Simulation summary

Pd13Zn3 (space group I4/mmm), (102) surface
functional: r2SCAN
remark: on (102), next to Pd
barrier to splitting adsorbed H2S in r2SCAN: 0.10 eV
transition-state energy for splitting H2S in r2SCAN: -0.757 eV
energy of H2S's fragments side by side in r2SCAN: -1.70 eV

orthorhombic Ag2ZrF7 (space group Cmcm)
functional: r2SCAN+rVV10
net moment: 0.00 μB/atom